When C on Si's site next to Cl on C's site in 4H-SiC (P63mc) (on the hexagonal site of C and the quasi-cubic site of Si, net spin 1 μB at charge 0 and 0 μB at charge -1) is calculated with r2SCAN meta-GGA (remark: the same atoms are lower as another defect; depends on the cell's size), the mass-weighted displacement ΔQ between the charge states (0/-1) is 1.03 amu^½ Å and the largest displacement of an atom between the charge states (0/-1) is 0.14 Å.